Simulation summary

Crystal & Functional & Result \\
\hline
Si migration along O-Si⁴⁺-O at the Si(111)/SiO$_{2}$ interface (model A, around site 16, Si-O-Si angles 139° and 152°) & hybrid DFT (HSE06) & formation energy E$_{f}$ relative to the atom in bulk crystalline Si 4.22 eV; net energy change on hopping 0.650 eV; E$_{mig}$ 2.37 eV \\
oxygen jump along Si(II)–Si(III)–O at the interface between Si(001) and SiO$_{2}$ (model B, entry 16, Si–Si bond length 2.32 Å, Si–O–Si bond angle 138°) & HSE06 (CP2K, on a learned potential's structure) & formation energy E$_{f}$ relative to the atom in bulk crystalline Si -1.91 eV \\